First-principles data

revPBE predicts that a neutral Mg vacancy (site 2 of 2) in Mg6LuSc (P-6m2) (24-atom cell) has a DOS within ~0.4 eV of EF of 0.803 states/eV per atom. r2SCAN predicts that rocksalt LaSe has a DOS within ~0.4 eV of EF of 0.588 states/eV per atom. PBEsol gives Ta substituting for Re in ReO3 (P6322) (under +1.5% of biaxial strain in the (0001) plane, 1 in 6) a DOS within ~0.4 eV of EF of 0.251 states/eV per atom. As measured, Ni (Fm-3m) has an ordered moment of 0.6 μB (fcc, for Ni, 0 K, neutron diffraction). LDA predicts that fcc Ni has a DOS within ~0.4 eV of EF of 1.571 states/eV per atom, a spin polarization P close to the Fermi level of -57.53 % and a maximum site-projected spin moment of 0.597 Bohr magnetons. r2SCAN predicts that a Co-for-Pt substitution (Co_Pt) in PtNiSi2 (P4mm, no. 99) (substituted fraction x = 1/8) has a DOS within ~0.4 eV of EF of 0.224 states/eV per atom. r2SCAN+SOC gives ScAgSn (P31m, no. 157) a DOS within ~0.4 eV of EF of 0.256 states/eV per atom. PBEsol predicts that BiSbMnFeO6 (R3, no. 146) (remark: doubtful) has a DOS within ~0.4 eV of EF of 0.351 states/eV per atom and a spin polarization P close to the Fermi level of -91.13 %. PBEsol gives a W-for-Nb substitution (W_Nb) in VNbO4 (I41md, no. 109) (x_W = 16.7%) a DOS within ~0.4 eV of EF of 0.427 states/eV per atom, a spin polarization P close to the Fermi level of 59.25 %, a cell spin magnetic moment of 12.83 Bohr magnetons and a maximum site-projected spin moment of 1.352 Bohr magnetons. BLYP predicts that NbC (I4/mmm, no. 139) (ε_biaxial = +1.6%, strain plane (001)) has a DOS within ~0.4 eV of EF of 0.399 states/eV per atom. PBEsol predicts that Hf2ZrC3 (Immm) has a DOS within ~0.4 eV of EF of 0.155 states/eV per atom, a Drude ħω_p (rms average over x, y and z) of 3.371 eV, an orientation-averaged ρλ product of 28.81 10⁻¹⁶ Ω m² and a mixing energy relative to ZrC and HfC in the Fm-3m structure of 3.259 meV atom⁻¹. PBE gives a N-for-O substitution (N_O) (next to 2 Ru) in Sr2TiRuO6 (P4/mmm, no. 123) (x_N = 8.33%) a DOS within ~0.4 eV of EF of 0.152 states/eV per atom, a spin polarization P close to the Fermi level of -4.37 %, a cell spin magnetic moment of 0.159 Bohr magnetons and a maximum site-projected spin moment of 0.035 Bohr magnetons. r2SCAN gives Ta2Mo2AsP3 (Cm, no. 8) a DOS within ~0.4 eV of EF of 0.329 states/eV per atom. PBE predicts that a neutral Ta monovacancy (V_Ta) in TaMo (Cmmm, no. 65) (32-site supercell) has a DOS within ~0.4 eV of EF of 0.748 states/eV per atom. PBE+D3(BJ) predicts that HfZrV2Te8 (P2/m, no. 10) has a DOS within ~0.4 eV of EF of 0.586 states/eV per atom, a spin polarization P close to the Fermi level of 46.81 % and a maximum site-projected spin moment of 1.340 Bohr magnetons. PBE predicts that InB3P2Sb2 (Pm) has a DOS within ~0.4 eV of EF of 0.280 states/eV per atom. PBE gives a Ga-for-Si substitution (Ga_Si) (site 1 of 4) in Ti3IrSi4 (Pm, no. 6) (x_Ga = 6.25%) a DOS within ~0.4 eV of EF of 0.574 states/eV per atom.